Simulation summary

Lu3Si5 in contact with N-terminated diamond(111) / r²SCAN with HSE06 band edges (remark: this method failed its lab check) / electron Schottky barrier: 1.53 eV / hole Schottky barrier: 3.76 eV
crystalline Hf3Ta deposited on amorphous ZrO2, with 2 O/nm² at the interface / r2SCAN (remark: a learned potential made the glass) / vacuum work function of the electrode cleaved from the insulator: 3.994 eV / work of adhesion W_ad for rigid separation: 4.458 J/m²
Pbam Ti9Se2(010) on P63/mmc V2AlC(0001) / r²SCAN+rVV10 / work of separation W_sep: 3.62 J/m² / shortest nearest-neighbor distance across the interface: 2.47 Å / Φ(film) − Φ(substrate): -0.86 eV
NiSi2(110)/single-layer MoSi2N4 / r²SCAN+rVV10 / work of adhesion W_adh for rigid separation: 0.339 J/m² / monolayer–substrate separation: 3.471 Å / WF of the contact: 4.799 eV / E_vac(with sheet) − E_vac(without sheet): -0.377 eV